First-principles data

| crystal | symmetry | system | functional | remark | highest zone-center phonon [cm⁻¹] |
|---|---|---|---|---|---|
| CrGa2 | P6/mmm | - | DFT (PBEsol) | without LO-TO splitting | 250 |
| Cd5HgS5Te | P3m1 | - | MACE-MPA-0 (machine-learned potential) | without LO-TO splitting | 269 |
| Ag2InBiI6 | R3 | - | DFT (PBEsol) | without LO-TO splitting | 139 |
| Ag2InAsS4 | I-4 | - | SevenNet-0+D3(BJ) (machine-learned potential) | without LO-TO splitting | 272 |
| Zr2SSe3 | Pmm2 | - | GFN1-xTB (tight binding) | doubtful: it relaxed to a cell whose proportions differ from the given one's by over 8%; without LO-TO splitting | 337 |
| IrSb2 | Fm-3m | - | PET-MAD-S 1.6 (machine-learned potential) | without LO-TO splitting | 156 |
| TiPt2Al5 | I4/mmm | - | EAM (force field) | doubtful: it relaxed to a cell whose proportions differ from the given one's by over 8%; without LO-TO splitting | 307 |
| MgSc3S | Cmcm | - | SevenNet-l3i5 (machine-learned potential) | without LO-TO splitting | 315 |
| Lu3Ru2Zn4 | C2/m | - | DFT (PBEsol) | without LO-TO splitting | 211 |
| B2NSb | - | 2D form | DFT-LDA | without LO-TO splitting | 1147 |
| Pt2SiSn | Fdd2 | - | MACE-MPA-0 (machine-learned potential) | doubtful: it relaxed to a cell whose proportions differ from the given one's by over 8%; without LO-TO splitting | 349 |
| HfCo8 | I4/mmm | - | MACE-MPA-0 (machine-learned potential) | without LO-TO splitting | 245 |
| Zn2Si2SbPAs2 | C2 | - | PET-OMAD-S (machine-learned potential) | without LO-TO splitting | 446 |
| YTeS | Cm | - | DFT (PBEsol) | without LO-TO splitting | 290 |
| Al3N2As | I-4m2 | -0.75% biaxial strain in the (001) plane | r2SCAN meta-GGA | without LO-TO splitting | 639 |
| Be2Hg3SSe4 | I-4m2 | - | DFT (PBEsol) | without LO-TO splitting | 496 |
| CaInNO | Pca21 | - | SevenNet-l3i5 (machine-learned potential) | without LO-TO splitting | 546 |
| Cr4FeAl2O | P-3m1 | - | SevenNet-0 (machine-learned potential) | doubtful: it relaxed to a cell whose proportions differ from the given one's by over 8%; without LO-TO splitting | 946 |
| α-KrF2 | - | at 1 GPa | DFT-LDA | without LO-TO splitting | 521 |
| Cd4Mg4Se7Te | Pmm2 | - | PET-OMat-S (machine-learned potential) | without LO-TO splitting | 299 |
| Tl2NbBr6 | C2/m | - | MACE-MPA-0 (machine-learned potential) | without LO-TO splitting | 197 |
| RbTl2TaSe4 | I-42m | - | DFT (PBEsol) | without LO-TO splitting | 272 |
| TaSi3CGe3 | P3m1 | - | PET-OMAD-S (machine-learned potential) | without LO-TO splitting | 635 |
| Ta5Mn2 | C2/m | - | MACE-MPA-0 (machine-learned potential) | without LO-TO splitting | 227 |
| Ti5Tl3 | Cmmm | - | PET-OMat-S (machine-learned potential) | without LO-TO splitting | 222 |
| CoNiAl2 | P4/mmm | - | HSE12 | without LO-TO splitting | 407 |
| SnGe6S2Se5 | C2/m | - | PET-MAD-S 1.6 (machine-learned potential) | without LO-TO splitting | 256 |
| Sc3HfCd4 | P4/mmm | - | HSE06 hybrid DFT | without LO-TO splitting | 199 |
| Si4CSn3 | R3m | - | SevenNet-0 (machine-learned potential) | without LO-TO splitting | 458 |
| Sr2Sc2O5 | P4/mmm | - | vdW-DF2 | without LO-TO splitting | 736 |
| Na2CAs2 | I4/mmm | - | WC | without LO-TO splitting | 1047 |
| C18H10Cl2N2O4 | P21/c | - | rVV10 | without LO-TO splitting | 3144 |